DFT results

CsTaH2Cl8 in P-1 by r²SCAN+rVV10 → calculated minimum direct energy gap 3.14 eV, calculated electronic band gap Eg with SOC included 3.03 eV